rhombohedral PbSnSTe (R3m) | HSE06 | computed smallest direct gap 0.473 eV
monoclinic H2CdF4 (C2/m) | r²SCAN-L | computed smallest direct gap 4.618 eV
WMoAs2Br2 (P3m1), -1% biaxial strain in the (0001) plane | r²SCAN+D3(BJ) | computed smallest direct gap 1.079 eV
tetragonal magnesium indium selenide (P-42m) | HSE03 | computed smallest direct gap 1.900 eV